| formula | space group | functional | highest spin moment of any atom [μB] |
|---|---|---|---|
| RbFeF4 | P4/mmm, #123 | r²SCAN | 3.945 |
| Cs2MnFeF8 | P21/c, #14 | PBE+U | 4.410 |